DFT results

DLPNO-CCSD(T)/CBS//B3LYP-D4 plus ωB97M-V/SMD solvation gives the attack of aqueous HF, accompanied by HCl, that breaks the Si–Si bond of the Si cluster model SiH2(SiH3)-SiH3 (3 further explicit waters, etchant at 1 mol/L, its parts already together, direct path with no adduct) (remark: this method missed its lab check) a ΔGTS vs. isolated reactants (Si–F formation + Si–Si scission + 3 H transfers, T = 25 °C) of 143.9 kJ/mol and a Gibbs energy ΔG of the post-reactive complex relative to the reactants at infinite separation (25 °C) of -54.7 kJ/mol.
PBE0-D3(BJ)/SMD//B3LYP-D4 predicts that the Si-O bond-breaking step in wet etching of low-k SiCOH (modeled by the Si(CH3)3-OH cluster) by H3PO4 in water (3 further explicit waters, etchant at 1 mol/L, direct path with no adduct) (remark: this method missed its lab check; a structure keeps a stray imaginary mode) has a Gibbs energy of the transition state relative to the separated reactants (Si-O forms and Si-O breaks, 25 °C) of 92.9 kJ/mol.
LC-ωPBE-D3(BJ)/SMD//B3LYP-D4 gives the aqueous cleavage of the Zn-O bond of Zn(OH)(H2O)2-OSn(OH)3 (a cluster model of an oxide of In, Ga, Zn or Sn, such as IGZO or ITO) by acid hydrolysis with H3O⁺ (3 further explicit waters, etchant at 1 mol/L, hydrolysis) (remark: this method missed its lab check; includes the metal's uptake of water; the metal may hold too few waters; forms with a further bridge, which can be much lower, were left out) a G(TS) − ΣG(isolated reactants) for Zn–O bond cleavage at 25 °C of -85.7 kJ/mol and a Gibbs energy ΔG of the post-reactive complex relative to the reactants at infinite separation (25 °C) of -95.7 kJ/mol.
ωB97M-V/SMD//B3LYP-D4 predicts that the aqueous cleavage of the Ge-H bond of GeH(GeH3)2-H (a cluster model of germanium) by F⁻ (no further explicit waters, etchant at 1 mol/L, direct path with no adduct) (remark: this method missed its lab check; no saddle was found, so a constrained structure stands in for it; in ωB97M-V/SMD it lies below a neighboring minimum, so is no barrier from that side; with so few waters the separated reactants lie too high, so the etchant seems too reactive) has a Gibbs free energy of the transition state (Ge–F formation, Ge–H cleavage) relative to the separated reactants at 25 °C of 110.2 kJ/mol.
LC-ωPBE-D3(BJ)/SMD//B3LYP-D4 predicts that the aqueous cleavage of the Ga-O bond of Ga(OH)2(H2O)-OSi(OH)3 (a cluster model of a silicate of Ga) by water (3 further explicit waters, in pure water, hydrolysis) (remark: this method missed its lab check; no saddle was found, so a constrained structure stands in for it; includes the metal's uptake of water; the metal may hold too few waters; forms with a further bridge, which can be much lower, were left out) has a G(TS) − ΣG(isolated reactants) for Ga–O bond cleavage at 25 °C of 16.8 kJ/mol.
r2SCAN-D4/SMD//B3LYP-D4 predicts that the aqueous cleavage of the Sn-O bond of Sn(CH3)(OH)2-OSn(OH)2CH3 (a cluster model of a tin-oxo resist) by acid hydrolysis with H3O⁺ (3 further explicit waters, etchant at 1 mol/L, hydrolysis) (remark: this method missed its lab check; no saddle was found, so a constrained structure stands in for it; includes the metal's uptake of water; the metal may hold too few waters; forms with a further bridge, which can be much lower, were left out) has a G(TS) − ΣG(isolated reactants) for Sn–O bond cleavage at 25 °C of -17.9 kJ/mol.
PBE0-D3(BJ)/SMD//B3LYP-D4 gives the aqueous cleavage of the Sn-O bond of Sn(OH)3-OSn(OH)3 (a cluster model of SnO2) by water (2 further explicit waters, in pure water, hydrolysis) (remark: this method missed its lab check; in ωB97M-V/SMD it lies below a neighboring minimum, so is no barrier from that side; includes the metal's uptake of water; the metal may hold too few waters; forms with a further bridge, which can be much lower, were left out) a G(TS) − ΣG(isolated reactants) for Sn–O bond cleavage at 25 °C of -22.3 kJ/mol.
ωB97M-V/SMD//B3LYP-D4 predicts that the aqueous oxidation of the Ge-H bond of GeH(GeH3)2-H (a cluster model of germanium) by H2O2 (6 further explicit waters, etchant at 1 mol/L, one-step oxidation) (remark: this method missed its lab check; probably too high, as this functional overestimates saddles with a long O-O bond) has a Gibbs energy of the transition state relative to the separated reactants (Ge-O forms, H-O forms, Ge-H breaks, O-O breaks and H transfer, 25 °C) of 159.7 kJ/mol.